First-principles data

[DFT (r2SCAN)] diplatinum silicide (Pt2Si) (I4/mmm), free-standing [100] nanowire (d = 0.77 nm), 12 atoms per unit cell, composition Pt8Si4, T = 300 K, transport along the wire axis, projected onto atomic spheres: ballistic conductance fraction at undercoordinated sites = 83.0 %
[DFT (r2SCAN)] copper dialuminide (CuAl2) (I4/mcm), freestanding 1.12-nm-thick (101)-oriented thin film, 18-atomic-layer slab, Al-terminated on both sides, unrelaxed spacing of 0.34 Å to the subsurface Cu layer, ordered F adlayer (4.3 atoms/nm²) on the top surface, T = 300 K, transport along [1-1-1], projected onto atomic spheres: ballistic conductance fraction on the F adatoms = 1.0 %, proportion of the total ballistic conductance G_bal in atomic plane 1 from the top (a plane of aluminum) = 2.1 %, proportion of the total ballistic conductance G_bal in atomic plane 2 from the top (a plane of copper) = 8.6 %, proportion of the total ballistic conductance G_bal in atomic plane 3 from the top (a plane of aluminum) = 4.0 %, proportion of the total ballistic conductance G_bal in atomic plane 4 from the top (a plane of aluminum) = 4.0 %, proportion of the total ballistic conductance G_bal in atomic plane 5 from the top (a plane of copper) = 8.9 %
[DFT (r2SCAN)] Pd2Al3 (P-3m1), freestanding 1.48-nm-thick (11-20)-oriented thin film, decomposed using atomic-sphere projections, conduction along [0001] at 300 K, film of 7 atomic planes: layer-resolved ballistic conductance fraction (layer 1 from the top, mixed Al–Pd plane) = 17.6 %, layer-resolved ballistic conductance fraction (layer 2 from the top, mixed Al–Pd plane) = 14.6 %, layer-resolved ballistic conductance fraction (layer 3 from the top, mixed Al–Pd plane) = 11.9 %, layer-resolved ballistic conductance fraction (layer 4 from the top, mixed Al–Pd plane) = 12.0 %
[DFT (r2SCAN)] tantalum nitride (TaN) (P-6m2), freestanding 3.03-nm-thick (0001)-oriented thin film, 21 atomic layers thick, Ta-terminated top and bottom, current in the [11-20] direction at 300 K, site-projected within atomic spheres (remark: magnetic here, unlike the bulk, perhaps spuriously; functionals differ widely on its moments; another spin state competes): proportion of the total ballistic conductance G_bal in atomic plane 7 from the top (a plane of tantalum) = 1.8 %, proportion of the total ballistic conductance G_bal in atomic plane 8 from the top (a plane of nitrogen) = 0.1 %, proportion of the total ballistic conductance G_bal in atomic plane 9 from the top (a plane of tantalum) = 1.4 %, proportion of the total ballistic conductance G_bal in atomic plane 10 from the top (a plane of nitrogen) = 0.2 %, proportion of the total ballistic conductance G_bal in atomic plane 11 from the top (a plane of tantalum) = 1.7 %
[DFT (r2SCAN)] CoSi (P213), free-standing 1.75 nm thick (100) film, 32 atomic layers, both faces Co/Si-terminated and cut 0.87 Å above the next Co/Si layer, with 5.2 F atoms/nm² adsorbed in an ordered layer on the top face, 300 K, current along the more conductive in-plane <100> axis, by projection on atomic spheres (remark: magnetic here, unlike the bulk, perhaps spuriously; functionals differ widely on its moments): proportion of the total ballistic conductance G_bal in atomic plane 6 from the top (a plane of silicon) = 0.2 %, proportion of the total ballistic conductance G_bal in atomic plane 7 from the top (a plane of silicon) = 0.4 %, proportion of the total ballistic conductance G_bal in atomic plane 8 from the top (a plane of cobalt) = 5.3 %, proportion of the total ballistic conductance G_bal in atomic plane 9 from the top (a plane of cobalt) = 4.5 %, proportion of the total ballistic conductance G_bal in atomic plane 10 from the top (a plane of silicon) = 0.2 %, proportion of the total ballistic conductance G_bal in atomic plane 11 from the top (a plane of silicon) = 0.2 %
[DFT (r2SCAN)] titanium disilicide (TiSi2) (Fddd), freestanding 0.87-nm-thick (111)-oriented thin film, shortest axis a, longest axis c, slab of 14 atomic planes terminated by Si on both sides, cut 0.28 Å above the next Si plane, top face carrying an ordered H layer at 4.4 atoms nm⁻², at 300 K with current in the [1-10] direction, resolved by projection onto atom-centred spheres: ballistic conductance fraction on the H adatoms = 0.2 %, proportion of the total ballistic conductance G_bal in atomic plane 1 from the top (a plane of silicon) = 2.5 %, proportion of the total ballistic conductance G_bal in atomic plane 2 from the top (a plane of silicon) = 2.3 %, proportion of the total ballistic conductance G_bal in atomic plane 3 from the top (a plane of silicon) = 2.5 %, proportion of the total ballistic conductance G_bal in atomic plane 4 from the top (a plane of titanium) = 17.2 %, proportion of the total ballistic conductance G_bal in atomic plane 5 from the top (a plane of titanium) = 14.9 %
[DFT (r2SCAN)] Ti (P63/mmc), free-standing 1.03 nm diameter [2-1-10] nanowire, 14 atoms per repeat, 300 K, current along the wire, by projection on atomic spheres (remark: a lower magnetic state may have been missed; magnetic here, unlike the bulk, perhaps spuriously): ballistic conductance fraction at undercoordinated sites = 77.0 %
[DFT (r2SCAN)] scandium trialuminide (Al3Sc) (Pm-3m), free-standing [110] nanowire (d = 2.03 nm), 110 atoms per unit cell, composition Al82Sc28, T = 300 K, transport along the wire axis, projected onto atomic spheres (remark: a slightly lower magnetic state may exist): ballistic conductance fraction at undercoordinated sites = 53.0 %
[DFT (r2SCAN)] ditantalum nitride (Ta2N) (P-3m1), freestanding 1.24-nm-thick (10-10)-oriented thin film, [1-210] transport at 300 K, 14-atomic-layer slab with two Ta-terminated surfaces, each cleaved 0.89 Å above the underlying Ta layer, from projections onto atom-centered spheres (remark: magnetic here, unlike the bulk, perhaps spuriously; functionals differ widely on its moments): proportion of the total ballistic conductance G_bal in atomic plane 1 from the top (a plane of tantalum) = 14.5 %, proportion of the total ballistic conductance G_bal in atomic plane 2 from the top (a plane of tantalum) = 10.2 %, proportion of the total ballistic conductance G_bal in atomic plane 3 from the top (a plane of nitrogen) = 1.1 %, proportion of the total ballistic conductance G_bal in atomic plane 4 from the top (a plane of tantalum) = 7.5 %, proportion of the total ballistic conductance G_bal in atomic plane 5 from the top (a plane of tantalum) = 7.3 %, proportion of the total ballistic conductance G_bal in atomic plane 6 from the top (a plane of nitrogen) = 1.2 %
[DFT (r2SCAN)] Al3Ir (P6_3/mmc), free-standing [0001] nanowire (d = 0.98 nm), 38 atoms per unit cell, composition Al28Ir10, T = 300 K, transport along the wire axis, projected onto atomic spheres (remark: partly reconstructed from the ideal cut; magnetic here, unlike the bulk, perhaps spuriously; another spin state competes): ballistic conductance fraction at undercoordinated sites = 86.0 %
[DFT (r2SCAN)] triniobium aluminide (Nb3Al) (Pm-3n), freestanding 0.49-nm-thick (111)-oriented thin film, 7 atomic layers thick, Al-terminated top and bottom, current in the [10-1] direction at 300 K, site-projected within atomic spheres: proportion of the total ballistic conductance G_bal in atomic plane 7 from the top (a plane of aluminum) = 1.2 %